DFT results

UPd2P2 (No. 164)
functional: r²SCAN
formation energy: -0.89 eV/atom

Ni2RuS4 (No. 74)
functional: r²SCAN
formation energy: -0.48 eV/atom

Ba4PdSn (No. 15)
functional: r²SCAN
formation energy: -0.52 eV/atom

Ca2Co3Ir2B4 (No. 69)
functional: r²SCAN
formation energy: -0.42 eV/atom

Ti3Pd4Al2 (No. 12)
functional: r²SCAN
formation energy: -0.70 eV/atom

Na3MnCr2O6 (No. 12)
functional: r2SCAN+U
formation energy: -2.18 eV/atom

CsMnScSe3 (Cmcm)
functional: r2SCAN+rVV10
formation energy: -1.59 eV/atom

CaCe2RhPt2Pb3 (No. 38)
functional: r²SCAN
formation energy: -0.87 eV/atom